ZnMoS (Pnma) (lattice fixed to that of ZnBiS) was studied in PBEsol, where its electronic density of states near the Fermi level (within about 0.4 eV) equals 0.504 states/eV per atom.